B2GP-PLYP-D3(BJ)//ωB97X-D3(BJ) gives gaseous V(SH)3 (name: tris(sulfanyl)vanadium) (remark: not checked against measurements) a VIE of 9.04 eV, an EA (vertical) of 1.86 eV, an adiabatic electron affinity (AEA) of 2.37 eV and an E(neutral) − E(anion) at the anion's equilibrium geometry of 2.73 eV.